First-principles data

We ran r2SCAN on interstitial H diffusion in titanium diboride (TiB2) (P6/mmm, no. 191) (at the highest saddle for diffusion in three dimensions, H next to 2 B) and found that its Bader charge of H is -0.89 e and its Bader volume of H is 3.8 Å³.

When the band of the O-H stretch of hydrogen-bonded OH bonded to Si (the lower in wavenumber of 2 such; one mode per cell) at the reacting site after the step O-SiHCl2* + H2O → O-SiHCl(OH)* + HCl (earlier: SiHCl3 binds at O-H and loses Cl as HCl) on amorphous SiO2 with 4.1 OH per nm² (1.5 nm² cell) is calculated with rev-vdW-DF2 (remark: not checked against measurements; one small patch, and a learned potential made the glass; the product may have lower forms), the infrared intensity (per cell, field normal to the surface) is 5.7 km/mol.

When Pca2₁ ZrO2 with 3.12% Ba on cation sites, compensated by vacancies on 1.56% of O sites (clamped to the polar phase's (111) plane at -1% biaxial strain, in its own lowest orientation, one quasi-random Zr31BaO63 cell) is calculated with PBEsol (remark: not checked against measurements), the shortest edge of the pseudocubic cell is 5.034 Å, the middle edge of the pseudocubic cell is 5.077 Å and the longest edge of the pseudocubic cell is 5.253 Å.

When the gas-phase dissociative electron attachment e⁻ + nPrCHO → CH3CH2CHCHO + H⁻ (parent molecule: butanal) is calculated with PBE0-D3(BJ)//ωB97X-D3(BJ) (remark: not checked against measurements), the thermochemical threshold energy at 0 K is 3.04 eV.

When the reaction Mo(CO)6 → Mo(CO)6* (between the inhibitors) at a full inhibitor layer of (dimethylamino)trimethylsilane (bound by SiMe3(NMe2) → SiC5H14N* + ½ H2; 2.0 per nm²) on Mo(110) (clean surface) (1.54 nm² cell) is calculated with r2SCAN+rVV10 (remark: not checked against measurements; other bonds change too; the inhibitors move aside, over an unknown barrier), the reaction energy (from the separated reactants to the adsorbed products) is -3.72 eV.

When the gas-phase reaction Pd(dmae)2 → Pd(dmae) + dmae (dmae: 2-dimethylaminoethoxo) is calculated with r2SCAN-D4//PBE0-D3(BJ) (remark: not checked against measurements), the bond dissociation enthalpy at 298 K is 390.4 kJ/mol.

When a self-supporting film (orientation (110), thickness 1.89 nm) of rhodium aluminide (RhAl) (Pm-3m, no. 221) (9 atomic layers, 300 K, current along [1-10]) is calculated with PBEsol on rescaled r2SCAN geometries (remark: not checked against measurements), the ballistic conductance per width (Fermi level shifted by -0.2 eV) is 8.60 G₀/nm, the ballistic conductance per width (Fermi level shifted by -0.1 eV) is 7.86 G₀/nm, the ballistic conductance per width (Fermi level shifted by +0.1 eV) is 9.05 G₀/nm and the ballistic conductance per width (Fermi level shifted by +0.2 eV) is 10.8 G₀/nm.

We ran scalar-relativistic r2SCAN on an isolated pair of neutral La and Bi atoms (lowest electronic state found) and found that its energy of the next electron configuration found above the lowest (1.6 Å apart) is 0.21 eV, its energy of the next electron configuration found above the lowest (1.8 Å apart) is 0.44 eV, its energy of the next electron configuration found above the lowest (2 Å apart) is 0.39 eV, its energy of the next electron configuration found above the lowest (2.2 Å apart) is 0.02 eV, its energy of the next electron configuration found above the lowest (2.4 Å apart) is 0.31 eV and its energy of the next electron configuration found above the lowest (2.6 Å apart) is 0.49 eV.

We ran r2SCAN on the Σ73 (830)[001] symmetric tilt grain boundary in fcc Ir and found that its radius of the largest interstitial hole, to the nearest nucleus is 2.23 Å.

When the reaction Ru(EtCp)* + O* → Ru* + cyclo[C(CH2CH3)(O)CHCHCHCH]* on Ru(10-15) is calculated with RPBE//rev-vdW-DF2 (remark: the saddle is only one stage's, and another may be higher; the barrier may be far too high, as the path may not begin at the reactant's lowest pose; DFT didn't follow the whole path), the activation barrier from the separately adsorbed reactants is 2.44 eV.

We ran PBE0-D3(BJ) on the gas-phase reaction ZnH(NEtMe) → ZnH + NEtMe and found that its Zn-N distance to the leaving ligand in the reactant is 1.807 Å, its total Wiberg-Mayer bond order to the leaving ligand is 0.44, its relaxed force constant of the bond that breaks is 344 N/m, its Bader charge on the leaving ligand in the reactant is -0.54 e and its electronic dissociation energy to unrelaxed fragments is 297 kJ/mol.

We ran r2SCAN with spin–orbit coupling on iridium ditelluride (IrTe2) (C2, no. 5) (r2SCAN structure, axes b < a < c) (remark: without dispersion, so weakly bound layers or chains may lie too far apart) and found that its product ρλ of resistivity and mean free path (constant mean free path, from the conductivity's mean over directions) is 37.9 ×10⁻¹⁶ Ω m².

We ran DD-r2SCAN on a Zn(Si) center in β-silicon nitride (P6_3/m, no. 176) (in its lowest form at each charge) (remark: not checked against measurements) and found that its transition level above valence band (-1/-2) is 2.09 eV, its pressure coefficient of the transition level's height above the valence band (-1/-2) is 2 meV/GPa and its pressure coefficient of the transition level's depth below the conduction band (-1/-2) is 12 meV/GPa.

We ran PBE0-D3(BJ) on the gas-phase reaction TeHEt → TeH + Et and found that its Te-C distance to the leaving ligand in the reactant is 2.153 Å, its total Wiberg-Mayer bond order to the leaving ligand is 0.98, its relaxed force constant of the bond that breaks is 203 N/m, its Bader charge on the leaving ligand in the reactant is -0.16 e and its electronic dissociation energy to unrelaxed fragments is 273 kJ/mol.

When the reaction Mo(CO)6 → Mo(CO)5* + CO at a full inhibitor layer of pyridine (bound by pyridine → pyridine*; 0.9 per nm²) on amorphous Al2O3 surface bearing 7.2 OH groups per nm² (1.11 nm² cell, gas at 10 Pa) is calculated with transition-state theory on rev-vdW-DF2//r2SCAN+rVV10 (remark: not checked against measurements; one patch of a glass that a learned potential made; the slab has a lower form; with estimated vibrations), the log10 of the net rate per site in s⁻¹, ignoring competing reactions (150 °C) is -5.6, the log10 of the net rate per site in s⁻¹, ignoring competing reactions (250 °C) is -4.6 and the log10 of the net rate per site in s⁻¹, ignoring competing reactions (350 °C) is -3.9.

When the aqueous conversion of [MnF2(H2O)4] (octahedral, sextet) to [MnF2(H2O)3] (trigonal bipyramidal, sextet) (balanced by liquid water) is calculated with PBE0-D3(BJ)/SMD//B3LYP-D4 with no outer waters (remark: not checked against measurements), the standard Gibbs energy change at 25 °C is -5.8 kJ/mol.

When the (Si(Al)–H(i)) defect complex in aluminum arsenide (AlAs) (in its lowest form at each charge) is calculated with DD-r2SCAN (remark: not checked against measurements), the relaxation volume (charge 0) is -1.9 Å³, the slope of the formation energy with tensile biaxial strain in the (001) plane (charge 0) is 10 meV/% and the slope of the formation energy with tensile strain under uniaxial stress along [110] (charge 0) is 5 meV/%.

We ran HSE06 on a Va(Si) center in sinoite (disilicon dinitride oxide) (net spin 0 μB at charge 0 and 1 μB at charge -1, in a metastable form at charge -1) (remark: one charge is never the lowest (negative U); such values missed their lab check) and found that its relaxation energy (charge 0, from the geometry of charge -1) is 1.14 eV, its Huang Rhys factor (charge 0, from the geometry of charge -1) is 15, its effective phonon energy (charge 0, along the 0/-1 configuration coordinate) is 67 meV, its relaxation energy (charge -1, from the geometry of charge 0) is 1.16 eV, its Huang Rhys factor (charge -1, from the geometry of charge 0) is 16 and its effective phonon energy (charge -1, along the 0/-1 configuration coordinate) is 65 meV.

We ran HSE06 on r2SCAN+rVV10 geometries on antipolar o-Hf0.5Zr0.5O2 (Pbca) containing 3.12% Gd and 3.12% Ga on a cation basis plus compensating V_O on 1.56% of the O sublattice (stress-free, one quasi-random Hf15Zr15GdGaO63 cell) (remark: not checked against measurements; 4f levels left out) and found that its computed band gap (counting any defect levels) is 5.34 eV.

We ran r2SCAN on HSE06 geometries on interstitial H next to interstitial N in monoclinic HfO2 (P21/c) (charge -1, spin 1/2, about C1 symmetry, nucleus: O with 1 N at 2.06 Å, 3 Hf at 2.09 to 2.15 Å and 1 H at 2.26 Å, 2.06 Å from the atom with the most spin) (remark: this charge is never the stable one; in a test radical the isotropic part was over 25% off the all-electron value) and found that its isotropic ¹⁷O hyperfine coupling a is -72.2 MHz and its axial ¹⁷O hyperfine coupling b (A∥ = a + 2b) is -56.9 MHz.

We ran RPBE on rescaled r2SCAN geometries on a pair of carbon and hydrogen interstitials in copper dialuminide (CuAl2) (I4/mcm, no. 140) (θ phase structure, 96-site supercell, 4.55 Å apart, sharing no host neighbours, C beside 4 Al, H beside 2 Al) (remark: not checked against measurements) and found that its binding energy (positive if they attract) is 0.029 eV.

We ran LAK on r2SCAN geometries on an O atom (bonded to 1 In and 2 Ga; 2.78 Å from the defect) at an O vacancy (charge +2; the missing O was bonded to 2 Ga and 1 Zn; nearest metals Zn at 2.2 Å, Ga at 2.3 Å, Ga at 2.3 Å, Ga at 3.0 Å and Ga at 3.2 Å) in amorphous In-Ga-Zn oxide (In:Ga:Zn = 1:2:1) (remark: such values missed their lab check; a learned potential made the glass) and found that its quadrupole coupling C_Q of ¹⁷O is 3.40 MHz.

We ran scalar-relativistic r2SCAN on an isolated pair of neutral Li and Hg atoms (lowest electronic state found, positive if the Hg end is positive) and found that its dipole moment (2.6 Å apart) is -0.56 D.

We ran r2SCAN ΔSCF on r2SCAN+rVV10 geometries on a B atom (in B2H5; bonded to 3 H and B, and to Ni and Al of the surface) of reacted B2H6 (split into B2H5 (on Al and Ni) and H (on Ni)) on bare NiAl(110) (coverage 1.08 per nm²) (remark: not checked against measurements; other products may be lower) and found that its core-level B 1s binding-energy shift (relative to B bonded to 4 H and B in gaseous B2H6, after adding the adsorbate-free surface's work function) is -3.23 eV, its initial-state part of the B 1s shift (relative to B bonded to 4 H and B in gaseous B2H6, after adding the adsorbate-free surface's work function) is 0.41 eV and its final-state (screening) part of the B 1s shift (relative to B bonded to 4 H and B in gaseous B2H6, after adding the adsorbate-free surface's work function) is -3.64 eV.

When the gas-phase reaction CuCp(PH3) → CuCp + PH3 is calculated with PBE0-D3(BJ), the Cu-P distance to the leaving ligand in the reactant is 2.096 Å, the total Wiberg-Mayer bond order to the leaving ligand is 0.61, the relaxed force constant of the bond that breaks is 190 N/m, the Bader charge on the leaving ligand in the reactant is 0.15 e and the electronic dissociation energy to unrelaxed fragments is 192 kJ/mol.

When an O atom (bonded to 2 In and 2 Zn; 4.00 Å from the defect) at an O vacancy holding one H (charge -1; as H on metal; the missing O was bonded to 2 In, 1 Ga and 1 Zn; nearest metals In at 1.9 Å, Ga at 1.9 Å, Zn at 2.0 Å, In at 2.7 Å and Ga at 3.6 Å) in amorphous InGaZnO4 (cooled at 270 K/ps) is calculated with r2SCAN (remark: not checked against measurements; a learned potential made the glass; it may ionize in a larger cell; metals trap two of the electrons, and in HSE06 such forms are almost never as stable as charge +1; without the cell's charged background, about 0.2 eV higher per unit of positive charge; with the core hole its sign may differ), the initial-state O 1s binding-energy shift (relative to its element's mean in the defect-free film) is -0.24 eV and the initial-state O 1s binding-energy shift (relative to the same atom without the defect) is -0.06 eV.

When the loss of one I atom from adsorbed SiI2CH3 to the Cu(111) surface, leaving SiICH3* and I* is calculated with harmonic transition-state theory on optB88-vdW//rev-vdW-DF2 (remark: the same calculation in rev-vdW-DF2 missed its lab check on barriers; the saddle is mainly another motion than the bond's breaking; further bonds break past the saddle), the log10 of the forward rate constant in s⁻¹ (200 °C) is 7.2, the log10 of the forward rate constant in s⁻¹ (300 °C) is 8.5, the log10 of the forward rate constant in s⁻¹ (400 °C) is 9.4 and the log10 of the backward rate constant in s⁻¹ (300 °C, per site at unit coverages) is 13.1.

We ran r2SCAN+rVV10 on ethanol vapor adsorbed on unpassivated Ta(110) (coverage 0.81 per nm², intact) (remark: at best metastable, as a reacted form is lower in r2SCAN+rVV10) and found that its deformation energy of the surface is 0.11 eV, its deformation energy of the adsorbate is 0.09 eV, its interaction energy of the deformed adsorbate and surface is -1.44 eV and its nonlocal dispersion term of the adsorption energy is -0.31 eV.

We ran rev-vdW-DF2 on the surface reaction NiCl2* + H* ⟶ NiCl* + HCl* on the Ni/Si-terminated NiSi(111) slab (remark: this method missed its lab check; the saddle is only one stage's, and another may be higher; a lower minimum lies just before the saddle; DFT didn't follow the whole path) and found that its activation barrier from the separately adsorbed reactants is 1.18 eV.

We ran RPBE on an In dangling bond (back-bonded to two P and one O) near the Al2O3/In-terminated InP(001) interface (0.4 Å into the InP from interface 2, the lower cation-terminated (001) face of InP against Al2O3, total charge 0, reaction: In• + H2 → In-H + H) (remark: one path at one site in one model; the released atom ends up bonded, not free; may include a change elsewhere in the stack; not checked against measurements) and found that its reaction energy from separated reactants to separated products is 2.18 eV.

We ran r2SCAN + transition-state theory with a kT/h prefactor on non-defect O atom near the interface of a-InGaZnO4 with an a-HfO2 overlayer (0.7 Å into the amorphous InGaZnO4 from interface 1, total charge +1, reaction: O-H → H on another O, sought towards the channel's middle) (remark: one path at one site in one model; not checked against measurements) and found that its log10 of the zero-point-corrected forward rate per second (at 125 °C) is 6.2, its log10 of the zero-point-corrected forward rate per second (at 400 °C) is 9.2, its log10 of the zero-point-corrected reverse rate per second (at 125 °C) is 5.7 and its log10 of the zero-point-corrected reverse rate per second (at 400 °C) is 8.9.

We ran ωB97M-V//ωB97X-D3(BJ) on the gas-phase release of a singly charged bromine cation from VOBr3⁺ to form VOBr2 (remark: not checked against measurements; unsure, as CCSD(T) disagrees) and found that its dissociation energy at 0 K is 3.44 eV.